DFT results

r²SCAN+rVV10 run on C10H12CoN6O6 [C2/c] finished: 3d orbital population per Co atom (occupied states) = 7.2, cobalt 3d band centre (filled states only, valence band top at zero) = -1.77 eV, 2p orbital population per C atom (occupied states) = 2.2, carbon 2p band centre (filled states only, valence band top at zero) = -6.32 eV, 2p orbital population per O atom (occupied states) = 4.8, oxygen 2p band centre (filled states only, valence band top at zero) = -4.57 eV